gas-phase dissociation AlH2(iPr)⁺ → AlH(iPr) + H⁺ / ωB97M-V//ωB97X-D3(BJ) (remark: not checked against measurements) / 0 K dissociation energy 8.70 eV
unsupported (001) nanosheet comprising 8 cationic layers of orthorhombic Pca21-HfO2, polarization along c, 1 OH⁻ adsorbed on the positive surface and 1 H⁺ on the negative surface per 26 Å² cell / r2SCAN+rVV10 (remark: not checked against measurements) / mean QTAIM charge of the cations in cation plane 7 from the surface at the positive end of the polarization 2.66 e / mean QTAIM charge of the cations in cation plane 8 from the surface at the positive end of the polarization 2.62 e
amorphous In-Ga-Zn oxide (In:Ga:Zn = 5:1:6), 30 In atoms, defect-free, quenched sample 1 / LAK on r2SCAN geometries (remark: such values missed their lab check, which had only other elements; a learned potential made the glass) / average absolute nuclear quadrupole coupling constant C_Q of ¹¹⁵In across all sites 201 MHz / mean absolute ¹¹⁵In quadrupolar coupling constant C_Q over the 13 sites coordinated by 5 O atoms 226 MHz / mean absolute ¹¹⁵In quadrupolar coupling constant C_Q over the 15 sites coordinated by 6 O atoms 171 MHz
orthorhombic MgOs3B4 in Cmcm, r2SCAN-optimized geometry with lattice parameters a < c < b / r2SCAN / v_F (Fermi-surface average) 4.42 ×10⁵ m/s
one Au atom on a free-standing pristine HfS2 monolayer with the octahedral 1T structure, initial adsorption site, periodic layer of 48 atoms per supercell / HSE06+rVV10 on r2SCAN+rVV10 geometries (remark: the spin state depends on the k-mesh) / highest occupied level relative to vacuum on the atom side -5.07 eV / E_LUMO − E_vac (atom side) -4.77 eV
orthorhombic scandium monosilicide in Cmcm, (021) surface plane, outer planes as cut: Si/Sc/Sc/Si at depths of 0.0/1.1/1.3/2.4 Å, axes: 4.0 × 9.9 × 3.7 Å / optB88-vdW//rev-vdW-DF2 (remark: not checked against measurements) / surface energy σ 1.75 J/m²
4H-carborundum, interstitial Ni, 4H polytype, charge +2, spin 1, about C3v symmetry, nucleus: Si with 4 C at 1.87 to 1.93 Å, 3.78 Å from the atom with the most spin, mean of 3 alike / HSE06 (remark: the isotropic part lacks core polarization) / ²⁹Si A-tensor principal component of least magnitude -4.09 MHz / ²⁹Si hyperfine parameter A_2 (principal values ordered by magnitude) -4.35 MHz / ²⁹Si principal hyperfine coupling constant of largest magnitude -7.24 MHz
O interstitial defect in amorphous InGaZnO4, cooling rate = 270 K/ps, charge -1, with O bonded to Zn at 2.13 Å, In at 2.22 Å, Zn at 2.25 Å, In at 2.32 Å / r2SCAN (remark: a learned potential made the glass; a lower form of another sort isn't counted) / Bader partial charge on that oxygen -0.94 e